Computed values

HSE06 ΔSCF on r2SCAN+rVV10 geometries run on monoclinic HfO2 with a fluorinated (001) face carrying bridging fluorine at an areal density of 7.6 nm⁻², surface Hf atom (bonded to 4 O and 2 F, and to O of the adsorbate; 1.1 Å below the adsorbate-free surface's top heavy atom) beside intact adsorbed CO2, coverage 0.95 per nm² (remark: its lab check passed, but had no case like this; one of several forms of this termination; the surface is metastable, as it has a lower form; less sure for a transition metal in a compound) finished: core-level Hf 4f7/2 binding-energy shift (relative to the substrate's own line) = 0.24 eV
ωB97X-D3(BJ) run on homogeneous gas reaction in which Rh(CH2CHCH2)(CO) oxidatively adds HF to afford RhH(CH2CHCH2)F(CO) finished: reaction entropy at 298 K and 1 bar = -138.0 J/(mol K), zero-point contribution to the reaction enthalpy = 4.1 kJ/mol
HSE06 ΔSCF on r2SCAN+rVV10 geometries run on α-cristobalite SiO2 (101) with a trimethylsiloxy grafting density of 2.4 nm⁻² and a surface OH density of 2.4 nm⁻², C atom (in a molecule with no bond to the surface; bonded to 2 H, O and C; one of 4 alike) of intact adsorbed Si(OEt)4, coverage 0.61 per nm² (remark: its lab check passed, but had no case like this; one of several forms of this termination) finished: core-level C 1s binding energy (from the vacuum level of the adsorbate-free surface, calibrated to one measured line) = 291.40 eV
PBEsol on HSE06 geometries run on α-Al2O3 in R-3c, Tc on Al's site, charge +3, spin 1/2, about C1 symmetry, nucleus: Tc with 6 O at 1.76 to 1.97 Å, part of the defect and with the most spin (remark: transition-metal guests' couplings missed their lab check; the orbital term is left out, and may be large) finished: isotropic ⁹⁹Tc hyperfine coupling a = -228 MHz, axial ⁹⁹Tc hyperfine coupling b (A∥ = a + 2b) = -125 MHz
rev-vdW-DF2 run on H-passivated Si(100)-2×1 surface made up of H–Si–Si–H dimers, band of the Si-H stretch of SiH bonded to three Si (4 modes per cell) at the reacting site before the step Si-H* + Mo(NtBu)2(NMe2)2 → Si-Mo(NtBu)2(NMe2)* + HNMe2, 1.2 nm² cell finished: mean length of the stretching bonds = 1.505 Å
harmonic transition-state theory on optB88-vdW//rev-vdW-DF2 run on Ir(CH2CHCH2)(CO)3(ads) → Ir(CH2CCH2)(CO)3(ads) + H(ads) on Ir(211) at an O precoverage of 7.7 nm⁻², 1.82 nm² cell (remark: the same calculation in rev-vdW-DF2 missed its lab check on clean surfaces' barriers; the barrier may be too high, as the path starts above the reactants' lowest state; may be too fast, as any rise to the separated fragments isn't counted) finished: log10 of the reaction probability per collision from the gas (300 °C, if the layer doesn't block it) = 0.0
optB86b-vdW on r2SCAN geometries run on NiSi (nickel monosilicide) in No. 62, interstitial Sb (Sb_i) diffusion, axes b < a < c (remark: not checked against measurements) finished: migration barrier (along [010]) = 1.82 eV, migration barrier (in all three dimensions) = 2.29 eV, solution energy at the highest saddle (against bulk Sb) = 6.38 eV
rev-vdW-DF2 run on hexagonal MoSi2(10-11), Si termination, with S in a subsurface interstitial site, 1.4 S atoms/nm², most stable site up to 2.15 Å deep (remark: a host atom moved far off its site; metastable, as a structure with a displaced host atom lies over 1 eV lower) finished: vibrational frequency of S in the fixed host (lowest of three modes) = 190 cm⁻¹, vibrational frequency of S in the fixed host (middle of three modes) = 274 cm⁻¹, vibrational frequency of S in the fixed host (highest of three modes) = 439 cm⁻¹
r2SCAN with semicore states run on amorphous In-Ga-Zn oxide (In:Ga:Zn = 2:1:2), In atom (bonded to 5 O at 2.08 to 2.57 Å), defect-free, quenched sample 6 (remark: such values missed their lab check, which had only other elements; a learned potential made the glass; the sign means little, as η is near 1) finished: quadrupole coupling C_Q of ¹¹⁵In = 267 MHz
DD-PBE0 on HSE06 geometries run on beta-gallium oxide in No. 12, (Hf_Ga–Mg_Ga) defect complex, charge +1, spin 1/2, on the Ga site with 6 O at a mean 2.00 Å and the Ga site with 6 O at a mean 2.00 Å, about C1 symmetry finished: net spin on all the Ga atoms = -0.01 electrons, net spin on all the Hf atoms = 0.00 electrons, net spin on all the Mg atoms = 0.00 electrons, net spin on all the O atoms = 1.02 electrons
LC-ωPBE-D3(BJ)/SMD//B3LYP-D4 run on SiF2-Si bond along an edge of a ten-atom silicon cage with H caps, as on Si(100), under aqueous H2O2/NH3 oxidation, 3 further explicit waters, etchant at 1 mol/L, its parts already together, multistep oxidation (remark: this method missed its lab check) finished: Gibbs energy of the reactant complex relative to the separated reactants (25 °C) = 35.5 kJ/mol, Gibbs energy of the first transition state relative to the separated reactants (Si-O forms and 2 H transfers, 25 °C) = 28.0 kJ/mol, Gibbs energy of the intermediate relative to the separated reactants (adduct, 25 °C) = -6.1 kJ/mol, Gibbs energy of the second transition state relative to the separated reactants (Si-O forms, Si-Si breaks and O-O breaks, 25 °C) = 21.8 kJ/mol, Gibbs energy of the product complex relative to the separated reactants (25 °C) = -528.1 kJ/mol
HSE06 hybrid DFT run on HfO2 on Si(001), Si atom (bonded to 2 O at 1.63 to 1.64 Å and 2 Si at 2.33 Å; bonded to the added O; 0.6 Å into the Si from the interface) at a Si dangling bond (backed by two Si and one O) with added OH (charge 0; 0.4 Å into the amorphous HfO2 from the interface) in a stack (remark: one small model of the interface) finished: intrinsic-atomic-orbital (IAO) charge of Si (ground state) = 1.06 e
RPBE run on TaAl3 in I4/mmm, D022 structure, under a constant hydrostatic tension of 2 GPa, in shear on (001) along [010], other stresses relaxed, stress and strain counted from the hydrostatic state finished: true shear stress (at 1.4% shear strain) = 1.32 GPa, true shear stress (at 3.5% shear strain) = 3.26 GPa, true shear stress (at 7% shear strain) = 6.33 GPa, true shear stress (at 10.5% shear strain) = 9.03 GPa, true shear stress (at 14% shear strain) = 11.2 GPa, true shear stress (at 17.5% shear strain) = 12.7 GPa
r2SCAN meta-GGA run on Ge (germanium) in No. 227, periodically ordered alloy containing 1 Pb_Ge per 16 Ge lattice sites, neutral Ge15Pb cell of symmetry F-43m, in shear on (111) along [11-2], other stresses relaxed finished: true shear stress (at 1.4% shear strain) = 0.56 GPa, true shear stress (at 3.5% shear strain) = 1.35 GPa, true shear stress (at 7% shear strain) = 2.51 GPa, true shear stress (at 10.5% shear strain) = 3.47 GPa, true shear stress (at 14% shear strain) = 4.18 GPa, true shear stress (at 17.5% shear strain) = 4.74 GPa
r2SCAN meta-GGA run on a-GaZnO (Ga:Zn = 1:5), Ga atom (bonded to 4 O; 3.35 Å from the defect) at interstitial H (charge -1; as H on metal; nearest metals Zn at 1.6 Å, Zn at 1.7 Å, Ga at 3.3 Å, Zn at 3.4 Å and Zn at 3.5 Å) (remark: not checked against measurements; a learned potential made the glass; usually not the lowest form at this charge; includes a lasting rearrangement of the glass; without the cell's charged background, about 0.2 eV higher per unit of positive charge; with the core hole its sign may differ) finished: initial-state Ga 1s binding-energy shift (relative to its element's mean in the defect-free film) = 0.12 eV, initial-state Ga 1s binding-energy shift (relative to the same atom without the defect) = 0.37 eV
HSE06 on r2SCAN geometries run on a-InZnO (In:Zn = 1:5), O atom (bonded to 1 In and 3 Zn; 2.90 Å from the defect) at an O vacancy holding one H (charge -1; as H on metal; the missing O was bonded to 4 Zn; nearest metals Zn at 1.9 Å, Zn at 1.9 Å, Zn at 2.0 Å, Zn at 2.5 Å and In at 3.0 Å) (remark: such values missed their lab check; a learned potential made the glass; it may ionize in a larger cell; metals trap two of the electrons, and in HSE06 such forms are almost never as stable as charge +1) finished: quadrupole coupling C_Q of ¹⁷O = 3.46 MHz
HSE06 hybrid DFT run on BiSbTe3 in No. 10, W_Sb defect, an ordered alloy finished: distance from the W atom to its nearest neighbour, Te (charge +1) = 2.76 Å, displacement of the W atom from the lattice site (charge +1) = 0.15 Å, distance from the W atom to its nearest neighbour, Te (charge 0) = 2.82 Å, displacement of the W atom from the lattice site (charge 0) = 0.20 Å
r2SCAN with semicore states run on amorphous In-Ga oxide (In:Ga = 3:1), O atom (bonded to 3 In at 2.08 to 2.16 Å), defect-free, quenched sample 7 (remark: such values missed their lab check; a learned potential made the glass) finished: quadrupole coupling C_Q of ¹⁷O = 4.59 MHz
RPBE//rev-vdW-DF2 run on HCOOH* dissociation into HCO* and OH* on Ru(10-15) with 5.9 preadsorbed C2H5 per nm², 1.35 nm² cell (remark: the layer rearranges into a higher form than its reference, and a lower one may exist; the layer rearranges into a lower form than its reference; the layer has a lower arrangement that the search missed; the barrier may be too high, as the path starts above the reactants' lowest state; the search may have missed a lower arrangement of the layer) finished: reverse activation barrier from the separately adsorbed products = 1.34 eV
r2SCAN with HSE06 band edges run on rutile MgF2 in P42/mnm, Pb on Mg's site, in the growth that favours it most, with chemical potentials relative to the elements of 0 eV for Pb and -3.82 eV for Mg (remark: an unsure finite-size correction; not checked against measurements) finished: formation energy with Fermi level at valence band top (charge +2) = -3.23 eV
HSE06 hybrid DFT run on wurtzite AlN in P63mc, As on Al's site, net spin 1 μB at charge +1 and 0 μB at charge 0 (remark: one charge is never the lowest (negative U); one vibration describes it poorly; such values missed their lab check) finished: Huang Rhys factor (charge +1, from the geometry of charge 0) = 30, effective phonon energy (charge +1, along the +1/0 configuration coordinate) = 44 meV, Huang Rhys factor (charge 0, from the geometry of charge +1) = 28, effective phonon energy (charge 0, along the +1/0 configuration coordinate) = 47 meV, emission width at 0 K (electron capture at charge +1) = 0.39 eV, emission width at 0 K (hole capture at charge 0) = 0.52 eV
HSE06 ΔSCF on r2SCAN geometries run on zincblende gallium arsenide in No. 216, (Mg_Ga–O_As) defect complex, charge -2, atom: O with 2 Ga at 1.92 Å and 1 Mg at 1.99 Å, part of the defect (remark: such values missed their lab check; one k-point can split like atoms by about 0.3 eV) finished: core-level O 1s binding-energy shift (relative to O on As's site at charge +1) = -1.41 eV
HSE06 ΔSCF on r2SCAN+rVV10 geometries run on amorphous InGaZnO4 with 6.9 OH per nm², F atom (in a molecule with no bond to the surface; bonded to Cl; accepting an H bond from O; one of 2 alike) of intact adsorbed ClF3, coverage 0.86 per nm² (remark: not checked against measurements; one small patch, and a learned potential made the glass; the surface is metastable, as it has a lower form; at best metastable, as a reacted form is lower; less sure, as electrons probably drifted into a level that the hole pulls down; a charge-transfer final state, so the main line may lie higher) finished: core-level F 1s binding-energy shift (relative to F bonded to Cl in gaseous ClF3, a mean over 2 such atoms) = -2.99 eV
DD-RSH-CAM run on zeta-niobium pentoxide, Ni_i defect (remark: a further charge may be stable; a lower state may be missing; this method missed its lab check) finished: highest stable charge = 4 e, lowest stable charge = 0.00 e